According to r²SCAN+rVV10//rev-vdW-DF2, N2H4 adsorbed on the (321) face of molybdenum already covered with 2.4 cyclopentadienyl ligands per square nanometer (A = 1.67 nm²) (remark: the same calculation in rev-vdW-DF2 missed its lab check on clean surfaces; the layer has a lower arrangement that the search missed) has a surface binding energy of the adsorbate, Eb (negative if bound) of -1.65 eV.

At the optB88-vdW//rev-vdW-DF2 level, ZnCl2 adsorbed on Ru(0001) precovered with 15.7 Zn per nm² (1.02 nm² cell) (remark: the same calculation in rev-vdW-DF2 missed its lab check on clean surfaces) shows a surface binding energy of the adsorbate, Eb (negative if bound) of -0.99 eV.

According to HSE06-D3//r²SCAN+rVV10, aniline adsorbed on bare amorphous HfO2 (coverage 0.84 per nm², intact) (remark: not checked against measurements; one small patch, and a learned potential made the glass) has an adsorption energy, negative when adsorption is favourable of -2.30 eV.

According to RPBE//rev-vdW-DF2, TaI5 adsorbed on the CH3-precovered Si-terminated TaSi2(10-12) surface (6.5 CH3/nm²) (A = 1.53 nm²) (remark: the same calculation in rev-vdW-DF2 missed its lab check on clean surfaces; the surface itself rearranges; an adsorbed state may be short-lived) has a surface binding energy of the adsorbate, Eb (negative if bound) of 0.28 eV.

According to r²SCAN+rVV10, CO2 on Ge(100)-(2×1) with each dimer atom capped by a single H (molecular adsorption, coverage 0.78 nm⁻²) (remark: not checked against measurements) has an adsorption energy, negative when adsorption is favourable of -0.20 eV.

At the r²SCAN+rVV10 level, SiH3(NiPr2)* on bixbyite Y2O3(111) fluorinated with 3.1 bridging F per nm² (molecular adsorption, coverage 0.52 nm⁻²) (remark: not checked against measurements) shows an adsorption energy, negative when adsorption is favourable of -1.37 eV.

At the RPBE//rev-vdW-DF2 level, CH3CH(CH3)OH adsorbed on Rh(111) precovered with 1.9 (Cp) per nm² (1.57 nm² cell) (remark: the same calculation in rev-vdW-DF2 missed its lab check on clean surfaces) shows a surface binding energy of the adsorbate, Eb (negative if bound) of 0.28 eV.

According to rev-vdW-DF2, MoO2Br2 adsorbed on the CH3-precovered Si-terminated Mo3Si(110) surface (7.4 CH3/nm²) (A = 1.35 nm²) (remark: this method missed its lab check on clean surfaces; the surface itself rearranges; the layer rearranges into a higher form than its reference, and a lower one may exist; the layer has a lower arrangement that the search missed) has a surface binding energy of the adsorbate, Eb (negative if bound) of -0.42 eV.

At the rev-vdW-DF2//r²SCAN+rVV10 level, ClF3 on the fully Si–H terminated Si(110) surface (molecular adsorption, coverage 0.80 nm⁻²) (remark: not checked against measurements; at best metastable, as a reacted form is lower in r2SCAN+rVV10) shows an adsorption energy, negative when adsorption is favourable of -0.41 eV.

At the optB88-vdW//rev-vdW-DF2 level, SiHCl3 adsorbed on Si-terminated PtSi(011) (axes b < a < c) precovered with 3.8 CH3 per nm² (A = 1.58 nm²) (remark: the same calculation in rev-vdW-DF2 missed its lab check on clean surfaces) shows a surface binding energy of the adsorbate, Eb (negative if bound) of -0.61 eV and a ΔΔE_ads vs. clean surface (positive = weaker binding) of -0.12 eV.

At the r²SCAN+rVV10//rev-vdW-DF2 level, SiCl3N(C(CH3)(NCH3))(CH3) on Co/Si-terminated CoSi2(110) (remark: the same calculation in rev-vdW-DF2 missed its lab check; a lower, chelated state may have been missed) shows a surface binding energy of the adsorbate, Eb (negative if bound) of -0.90 eV and a ΔE_form against gas-phase CH4, NH3, SiH4, HCl and H2 of 1.03 eV.

At the optB88-vdW//rev-vdW-DF2 level, Cu(hfac)(cod) adsorbed on Al/Cu-terminated η2-CuAl(001) (axes b < c < a) (cod: 1,5-cyclooctadiene, hfac: hexafluoroacetylacetonate) (remark: the same calculation in rev-vdW-DF2 missed its lab check; an adsorbed state has a lower form, perhaps behind a barrier; some starts fell apart, so it may be short-lived) shows a surface binding energy of the adsorbate, Eb (negative if bound) of -3.63 eV and a reaction energy of formation from solid copper and the gases CH4, H2O, HF and H2 of 13.93 eV.